Compound & Symmetry & Case & Method & Remark & Result \\
\hline
H/Ge(110) surface, H-covered everywhere but the reaction site & - & reaction Si3H8(g) → Si3H7* + H* (dissociative adsorption) at two bonded surface atoms (bare Ge and bare Ge), 1.36 nm² cell & HSE06-D3(BJ)//r2SCAN+rVV10 & r2SCAN+rVV10 missed its lab check on barriers; a lower path may exist & energy barrier measured from the adsorbed state 0.89 eV; E_TS relative to separated reactants 0.14 eV; reverse barrier 2.19 eV; effective energy barrier (largest climb from any state to any later state on the path) 0.89 eV \\
wurtzite AlN & P63mc & Na on Al's site, charge +2, spin 1, about C3v symmetry, nucleus: N with 4 Al at 1.86 to 1.90 Å, 2.86 Å from the atom with the most spin, mean of 6 alike & DFT-HSE06 & the ground state is unsure; may be spin-contaminated & ¹⁴N principal hyperfine coupling constant (smallest in magnitude) 0.26 MHz; principal component of A(¹⁴N) with the second-largest magnitude 0.30 MHz; largest-magnitude principal value of the ¹⁴N hyperfine tensor 4.79 MHz; core polarisation term of the ¹⁴N isotropic HFCC -1.41 MHz \\
a-Na₂Si₂O₅ & - & one H2 molecule, at one cell's lowest site, centred 2.83 Å from the nearest atom of the undisturbed glass, closest contact H to O 2.53 Å & rev-vdW-DF2 on r2SCAN+rVV10 geometries & not checked against measurements; a learned potential made the glass & dissolution energy (referenced to the free gas, negative if favorable) -0.15 eV \\
Zn₂SnO₄ (P₄₁₂₂) with substitutional Sb_Zn on 3.12% of Zn sites, 7.7×10²⁰ /cm³ & - & periodic array of neutral dopants, site beside 4 O, at the undoped r2SCAN lattice, site symmetry 2, no spin-orbit coupling & LAK on r2SCAN geometries & the same calculation in HSE06 missed its lab check & Burstein–Moss shift ΔE_BM (undoped host, rigid bands, same electron concentration) 0.942 eV; electron optical mass (pristine host, rigid-band model, same carrier concentration) 0.400 m_e; bare plasma frequency ω_p of the pristine host under rigid-band n-type doping to the same carrier density 1.63 eV \\
PbSnSeTe in SnS-type monolayer form, Sn and Se up, Pb and Te down & - & in a form with no polar shift, on the polar form's lattice & DFT-r2SCAN & not checked against measurements & ΔE vs. the polar structure 157.81 meV per 4-atom cell \\
2H-decorated Si vacancy near the HfO₂/Si(001) interface & - & 3.1 Å into the Si from interface 1, the upper (001) face of Si against HfO2 & TASK & one site in one model; the same calculation in HSE06 missed its lab check & ε(0/-1) − E_VBM, Si 0.99 eV \\
α-quartz GeO₂ & - & defect pair of a Si dopant on a Ge site and a F dopant on an O site (Si_Ge–F_O), charge +1, C1 symmetry, local vibrational mode: the 7th highest of 9, in a phonon gap & DFT-r2SCAN & - & fractional contribution to the mode kinetic energy from an O atom in the neighbourhood of the defect 0.19; kinetic energy distribution (KED) fraction for one germanium atom 3.18 Å from the defect's fluorine 0.13; fractional contribution to the mode's kinetic energy from the largest contributor of 3 oxygen atoms 1.62 Å from the defect's silicon 0.10; fractional contribution to the mode kinetic energy from a Ge atom in the neighbourhood of the defect 0.10; mode kinetic energy fraction on O at 1.62 Å from the defect Si atom (2nd highest value among 3 such neighbors) 0.08; fraction of the mode's kinetic energy localized on the defect's Si atom 0.08 \\
SiO₂ model cluster SiF₃-OSiH₃ at the second transition state of its silicon–oxygen bond scission by H₃PO₄ in aqueous medium & - & 1 further explicit water, etchant at 1 mol/L, associative path; at this point: Si-O forms & B3LYP-D4/C-PCM & - & r(Si–O_leaving) 1.703 Å; imaginary-mode frequency ν_i (magnitude) 54 cm-1; length of the forming Si–O bond 2.422 Å; angle between the forming bond and the leaving-group bond 82 deg \\
cubic O₃Y₂ & Ia-3 & defect pair of a F dopant on an O site and a Ca dopant on an Y site (F_O–Ca_Y), charge +1, spin 1/2, on the Y site with 6 O at a mean 2.28 Å, about C1 symmetry, nucleus: F with 3 Y at 2.34 to 2.47 Å and 1 Ca at 2.43 Å, part of the defect, 3.65 Å from the atom with the most spin & DFT-HSE06 & in a test radical the isotropic part was over 25% off the all-electron value & principal fluorine-19 hyperfine coupling closest to zero 1.35 MHz; middle-magnitude ¹⁹F HFC tensor principal component -1.91 MHz; largest-magnitude principal value of the ¹⁹F hyperfine tensor -2.03 MHz; core contribution to the ¹⁹F Fermi-contact hyperfine coupling 0.12 MHz \\
α-Al2O3 & R-3c & Ga on Al's site next to N on O's site, charge 0, spin 1/2, about C1 symmetry, nucleus: Al with 5 O at 1.84 to 2.02 Å and 1 N at 2.03 Å, 2.03 Å from the atom with the most spin & DD-PBE0 on HSE06 geometries & the isotropic part lacks core polarization & a_iso(²⁷Al) 3.00 MHz; ²⁷Al anisotropic hyperfine constant b (A∥ = a + 2b) 3.65 MHz \\
complex of Pt(CH₃)₃F₃ with Al(CH₃)₂F formed when Pt(CH₃)₂F₄ and Al(CH₃)₃ exchange ligands in the gas phase & - & singlet & PBE0-D3(BJ)//ωB97X-D3(BJ) & not checked against measurements & H(298 K) − ΣH(free reactants, 298 K) -378.4 kJ mol⁻¹ \\
amorphous In-Zn oxide (In:Zn = 1:5) & - & O atom (of a hydroxyl; neighbours Zn at 1.97 Å (which has 5 O), Zn at 2.03 Å (5 O), Zn at 2.10 Å (5 O); H at 0.969 Å; 0.97 Å from the defect) at interstitial H (charge +1; as a hydroxyl; nearest metals Zn at 2.4 Å, Zn at 2.5 Å, Zn at 2.6 Å, Zn at 2.6 Å and Zn at 2.7 Å), 1 eV broadening, energy scale calibrated to ZnO's measured peak & LAK with a full core hole on r2SCAN geometries & not checked against measurements; a learned potential made the glass; includes a lasting rearrangement of the glass & O K-edge absorption cross section at the 1st of 2 peaks 1.03 Mb; absolute height of the 2nd of 2 peaks in the oxygen K-edge absorption spectrum 1.38 Mb \\
F-43m AlSb host with beryllium incorporated at 1.56% of the aluminum lattice positions (2.7×10²⁰ cm⁻³) & - & periodic array of neutral dopants, at the undoped r2SCAN+rVV10 lattice, no spin-orbit coupling & TASK on r2SCAN geometries & not checked against measurements & depth of E_F below the valence-band edge for rigid undoped-host bands with the same hole count 0.115 eV; DOS at the Fermi level in the rigid-band approximation (undoped host, same hole density) 3.5e+21 per eV per cm³ \\
AbC AcB-stacked antiparallel bilayer GeI₂ & - & sites lettered from the bottom, anions in capitals & DFT (LDA) & not checked against measurements & spacing of the atomic planes bounding the van der Waals gap 3.222 Å; potential step ΔV (upper minus lower vacuum) 11.7 mV; in-plane rigid-layer mode frequency 13.6 cm-1; rigid-layer LBM frequency 27.0 cm-1; ⟨φ⟩_top − ⟨φ⟩_bottom (layer averages of the electrostatic potential at the atoms) 11.8 mV \\
bare wurtzite ZnO(10-10) & - & surface Zn atom (bonded to 3 O, and to O of the adsorbate; level with the adsorbate-free surface's top heavy atom; Zn-O 1.90 to 1.99 Å, Zn-adsorbate O 1.98 Å) beside reacted HCOOH (split into CHO2 (on Zn) and H (on O)), coverage 0.75 per nm² & PBEsol ΔSCF on r2SCAN+rVV10 geometries & its calibration, in a metal, may not carry over; other products may be lower & Zn 2p3/2 BE (vs. E_vac of the adsorbate-free surface, one-point calibration to experiment) 1026.09 eV \\
cobalt interstitial in amorphous GeS₂ & - & charge +2, Fermi level at mid-gap, mean over cells' lowest sites & r2SCAN+rVV10 on r2SCAN geometries & not checked against measurements; a learned potential made the glass; the guest binds to a flaw of the glass in some cells & E_sol (ref. bulk Co) 1.44 eV; solution energy relative to an isolated Co atom -3.45 eV \\
CH₃NCH₂ adsorbed on Al-terminated Al₃Ti(110) precovered with 8.6 C per nm² & - & 1.4 nm² cell & rev-vdW-DF2 & the surface itself rearranges; the layer rearranges into a lower form than its reference; the layer has a lower arrangement that the search missed; may include a further rebuilding of the surface & ΔΦ (after minus before adsorption) 0.02 eV; highest harmonic vibrational frequency of the adsorbate 2945 cm-1 \\
As vacancy near the interface of Al₂O₃ on cation-terminated In₀.₅Ga₀.₅As(001) & - & 2.0 Å into the In0.5Ga0.5As from interface 1, the upper cation-terminated (001) face of In0.5Ga0.5As against Al2O3, at a site bonded to 2 Ga + 2 In & DFT-r2SCAN & one site in one model; includes a wider rearrangement of the stack; the same calculation in HSE06 missed its lab check & effective correlation energy U for defect charge q = +2 -1.15 eV; effective correlation energy U for defect charge q = +1 1.64 eV; effective correlation energy U for defect charge q = 0 -0.08 eV; effective correlation energy U for defect charge q = -1 1.17 eV \\
lone Sn adatom at a square-microfaceted A step on Pd(111) & - & - & DFT-PBEsol & - & first-neighbor distance to Pd at the foot of the step 2.63 Å; Bader partial charge at the base of the step 0.69 e; magnitude of the Hirshfeld spin moment at the step's foot 0.00 Bohr magnetons \\
monoclinic Ga₂O₃ & - & defect pair of a Zn dopant on a Ga site and a S dopant on an O site (Zn_Ga–S_O), in its lowest form at each charge & DD-r2SCAN & its two charges lie on unlike sites or axes; not checked against measurements & trap level E_t − E_v (+3/+1) 2.33 eV; pressure coefficient of the (+3/+1) charge transition level with respect to the valence band edge -20 meV/GPa; shift per unit pressure of the (+3/+1) trap depth measured from the conduction band edge, E_C − E_T 65 meV/GPa \\
amorphous In-Ga-Zn oxide (In:Ga:Zn = 2:1:3) & - & In atom (bonded to 5 O; 3.56 Å from the defect) at an O vacancy with two H 3.6 and 3.9 Å away (charge +2; as one H on metal and a hydroxyl; the missing O was bonded to 1 In and 3 Zn; the metals nearest to the vacant site are Zn at 1.7 Å, Zn at 2.2 Å, Zn at 2.2 Å, In at 2.5 Å and Zn at 3.0 Å) & LAK on r2SCAN geometries & such values missed their lab check, which had only other elements; a learned potential made the glass & C_Q (e²qQ/h) of ¹¹⁵In 177 MHz \\
4H-CSi & - & defect pair of a vanadium dopant on a Si site and antisite Si on the C sublattice, 4H polytype, charge -1, spin 1, on the quasi-cubic site of C and the quasi-cubic site of Si, about C3v symmetry, nucleus: C with 4 Si at 1.87 to 1.89 Å, 3.99 Å from the atom with the most spin, mean of 6 alike & r2SCAN on HSE06 geometries & - & atomic spin population (Voronoi partitioning) 0.009 electrons \\
bare hexagonal La₂O₃(0001) & - & band of the symmetric Si-C stretch of CH3 bonded to Si (one mode per cell) at the reacting site after the step SiMe3(NMe2) → SiMe3* + NMe2*, 1.2 nm² cell & r2SCAN+rVV10 & the product may have lower forms & bond length averaged over the stretching bonds 1.872 Å; Cartesian spring constant between the bonded atoms along the internuclear axis 14.2 eV/Å² \\
amorphous indium aluminum zinc oxide (In:Al:Zn = 3:1:2 in atomic ratio) with interstitial hydrogen & - & 154-atom sample no. 6 & HSE06 (relaxed in HSE06) & a learned potential made the glass; not checked against measurements; the RPA puts such levels lower in energy & E_CBM − ε(+1/-1) for the lowest-energy site at each q (hydride only at q = -1) -0.81 eV; defect level +1/-1 below E_C (positive = below the CBM), with each charge state at its minimum-energy site -0.45 eV \\